PdNiSi2 (space group P21), -0.75% uniaxial strain along [001] by LDA -> density of states within about 0.2 eV of the Fermi energy 0.313 states/eV per atom
face-centered cubic Ru by PBEsol -> a 3.769 Å, D_calc 12.54 g/cc, nearest-neighbor distance averaged over all atoms 2.665 Å; vs experimental value: Ru (cph, P63/mmc): density 12.45 g/cm³ (293 K)
tetragonal ordered SrZr0.5Ti0.5O3 (space group P4mm) by PBEsol -> theoretical E_g (direct) 2.282 eV
trigonal TaWS2Se2 (space group P3m1) by PBE+D3(BJ) -> atomic volume 19 Å3/atom